First-principles data

Task: estimate the transition-state theory on r2SCAN+rVV10 (no better than guessing on published processes) result for the initial uptake of (1-ethyl-1,4-cyclohexadiene)(ethylbenzene)ruthenium after the inhibitor butylphosphonic acid (100 Pa; a full layer wherever it stays) on pristine TiN(100) against an amorphous SiO₂ surface carrying 4.1 OH groups per nm² (at 10 Pa precursor) (remark: this method missed its lab check on sticking probabilities; first steps on ideal surfaces, not a film's selectivity; one patch of a glass that a learned potential made; the reference surface relaxed to a lower form; the slab has a lower form; this approach missed its lab check on selectivity; uptake on SiO2 may be too low; uptake on TiN(100) may be too low).
Answer: log10 of the uptake rate on TiN(100) over that on SiO2 (150 °C) -72.1, log10 of the uptake rate on TiN(100) over that on SiO2 (250 °C) -59.3 and log10 of the uptake rate on TiN(100) over that on SiO2 (350 °C) -50.7